{"compound": "the reaction Ru(C6H6)(chd)* + O* → Ru(C6H6)* + cyclo[CH(O)CH2CH2CHCHCH]* on Ru(10-11)", "system": "chd: 1,3-cyclohexadiene", "method": "optB88-vdW//rev-vdW-DF2", "remark": "the same calculation in rev-vdW-DF2 missed its lab check; the path may rise further; only an estimate, as no saddle converged", "activation barrier from the separately adsorbed reactants [eV]": 1.50}